Q: What does HSE give for the point defect V_O in polar orthorhombic ZrO2 (site 4a: 0.13 0.43 0.36) (remark: further charges may be stable)?
A: The transition level above valence band (+2/+1) is 3.71 eV, the transition level below conduction band (+2/+1) is 1.80 eV, the transition level above valence band (+1/0) is 4.11 eV, the transition level below conduction band (+1/0) is 1.39 eV, the transition level above valence band (0/-2) is 5.00 eV and the transition level below conduction band (0/-2) is 0.50 eV.

Q: What does r²SCAN give for the BaCoN3(010) surface in C2/m, monoclinic (terminated by BaCoN3 over BaCoN3)?
A: The filled surface states above valence top is 0.15 eV and the tensile surface stress averaged over directions is -0.2 N/m.

Task: estimate the r2SCAN+rVV10 result for the (001) surface of Sr3SnS4 in I4/mmm (ending in Sr2S2 over SrSnS2, from the bulk band edges).
Answer: electron affinity 1.91 eV

Task: estimate the r2SCAN+rVV10 result for the tetragonal TlS(110) surface in I4/mcm, tetragonal (terminated by half a plane of Tl over S).
Answer: tensile surface stress averaged over directions 0.2 N/m

Q: What does r2SCAN with HSE06 band edges give for the point defect O_As in CdSiAsP in I212121, orthorhombic (optimal growth conditions for forming the defect)?
A: The formation energy with Fermi level in mid gap is 2.30 eV.

Task: estimate the HSE result for Si_Al–Si_Al in rhombohedral perovskite LaAlO3.
Answer: binding energy (positive if they attract) (Fermi level at the valence band's top) -0.23 eV, binding energy (positive if they attract) (Fermi level at mid-gap) -0.23 eV, binding energy (positive if they attract) (Fermi level at the conduction band's bottom) -0.23 eV and binding energy (positive if they attract) (between neutral defects) -0.23 eV

Task: estimate the r²SCAN result for the Zr(SeO3)2(010) surface in P21/c, monoclinic (terminated by O over O, from the bulk band edges).
Answer: ionization energy 7.09 eV

Task: estimate the HSE result for the point defect Mg_Sc in Sc2GeSe4 in Fd-3m, cubic.
Answer: transition level above valence band (0/-1) 0.01 eV and transition level below conduction band (0/-1) 1.23 eV

Q: What does HSE give for the SrZnCr(PO4)2(001) surface in P-1, triclinic (terminated by Sr over O, from the bulk band edges)?
A: The electron affinity is 0.41 eV.

Task: estimate the HSE result for the point defect Al_Hf in HfO2 in Pca21, orthorhombic.
Answer: net spin moment (charge 0) 1 μB and net spin moment (charge -1) 0 μB

Task: estimate the r²SCAN result for Li on Zn's site next to interstitial H in zinc-blende ZnSe in F-43m.
Answer: metastable transition level above valence band (-1/-2) 1.19 eV

Task: estimate the r²SCAN result for MnCo2 in Cmcm, orthorhombic.
Answer: volume 11.7 Å³ per atom

Task: estimate the r²SCAN result for the point defect V_O⁰ in CaGa2O4 in Pna21, orthorhombic (Wyckoff 4a, (x, y, z) = (0.03, 0.48, 0.61), O-rich chemical potentials).
Answer: formation energy 3.99 eV

Q: What does r²SCAN give for the SrZn5(100) surface in Pnma, orthorhombic (terminated by Zn over Zn)?
A: The work function is 3.89 eV.

Q: What does r²SCAN give for the CuNiCr4Se8(111) surface in F-43m, cubic (terminated by Cr over Cu)?
A: The work function is 3.85 eV.

Q: What does r²SCAN give for the YbAg2(101) surface in I4/mmm, tetragonal (terminated by half a plane of Ag over Yb)?
A: The work function is 3.31 eV.